Simulation summary

Within DD-r²SCANH, orthorhombic beryllium silicon nitride is found to have a theoretical largest E_g near the Fermi energy of 7.557 eV and a theoretical gap between the highest occupied and lowest unoccupied levels of 7.557 eV.